Calculated properties

When Ag3CuNi6Ca2 (Imm2, no. 44) is calculated with r²SCAN, the D(E) averaged from about 0.4 eV below to about 0.4 eV above EF is 0.985 states/eV per atom and the mixing enthalpy with respect to P6/mmm CaNi3Cu2 and P6/mmm CaNi3Ag2 is 10.41 meV atom⁻¹.
When Sr2AsBr (I41/amd, no. 141) is calculated with GLLB-SC, the computed band gap Eg is 2.91 eV.